Task: estimate the DFT (PBEsol) result for Cu2AlInTe4 (I-4).
Answer: bulk modulus B0 54 GPa